According to LDA, tetragonal CuKFCl2(100) (#140) (d_slab = 3.5 Å) has an E_vac − EF of 6.48 eV.
At the B3PW91 level, a substitutional Sb impurity at the Si site (Sb_{Si}) in monoclinic ordered SiS0.5Se1.5 (#8) (with 12.5% antimony) (remark: doubtful: the cells may be in different spin or electronic states, so their differences needn't come from the stated change) shows a calculated max. energy gap near EF of 1.118 eV and a calculated energy gap between occupied and unoccupied states of 0.000 eV.
At the LDA level, a neutral O interstitial defect (O_{i}) in monoclinic Ga7Zn5La (#5) (calculated in a cell of 26 atoms) shows an electronic DOS in a window of about ±0.4 eV centered on the Fermi energy of 0.354 states/eV per atom.
According to PBEsol, hexagonal AlCoU(10-10) (#189) (d_slab = 22.3 Å) (remark: doubtful) has an electronic DOS in a window of about ±0.2 eV centered on the Fermi energy of 1.540 states/eV per atom and a maximum spin magnetic moment on a single atom of 1.638 μ_B.
According to HSE06, a (11-20) film of KRhF6 (about 8 Å thick, with Cl for the outermost F) (remark: doubtful: a missing or small moment may come from starting with too little spin, or none) has a calculated electronic band gap of 0.85 eV.
According to BEEF-vdW, tetragonal Fe3MnHf4 (#123) (remark: doubtful: it includes the strain energy of another functional's geometry) has a heat of formation of -0.28 eV/atom.
According to HSE12s, a neutral C interstitial defect (C_{i}) in cubic Pd3Rh (#221) (calculated in a cell of 32 atoms) has an electronic DOS in a window of about ±0.4 eV centered on the Fermi energy of 0.973 states/eV per atom.
According to r2SCAN, LiCdInTeSe2 (P1) has a heat of formation of -0.86 eV/atom.